Crystal  Space group  Case  Theory  Remark  Result
clean Si(001)-(2×1) surface  -  band of the antisymmetric Si-H stretch of SiH2 bonded to Si (one mode per cell) at the reacting site after the step Si2H6(g) → Si2H5* + H* (at the two atoms of one dimer (bare Si and bare Si)), computational cell 2.4 nm² in area  rev-vdW-DF2  the product may have lower forms  ν̃_harm 2146 cm-1
low quartz (SiO2)  -  hydrogen interstitial defect paired with substitutional zirconium on the silicon site, charge -1, C1 symmetry, local vibrational mode: the highest of 4, mainly a stretch of Zr-H  RPBE at r2SCAN's lattice  -  harmonic vibrational frequency (72-site supercell, single k-point) 1612 cm-1
monoclinic HfO2  -  hydrogen interstitial defect paired with a hydrogen interstitial defect, charge 0, C1 symmetry, local vibrational mode: the highest of 4, mainly a stretch of H-H  PBEsol at r2SCAN's lattice  -  ν_harm 3983 cm-1
corundum (Al2O3)  -  hydrogen interstitial defect paired with substitutional lanthanum on the aluminum site, charge -1, C1 symmetry, local vibrational mode: the highest of 3  r2SCAN  -  ν_harm 1970 cm-1; harmonic vibrational frequency (80-site supercell, single k-point) 2032 cm-1; harmonic frequency with the defect's H replaced by D 1414 cm-1
beta-Si3N4  P63/m  interstitial O next to interstitial O, charge 0, C1 symmetry, local vibrational mode: the highest of 2 found about its light atoms, mainly a stretch of N-N  PBEsol at r2SCAN's lattice  further local modes may be missing  ν_harm 1561 cm-1